DD-r2SCANH with spin-orbit coupling gives ZrCl2 in R-3m a calculated bandgap of 1.49 eV.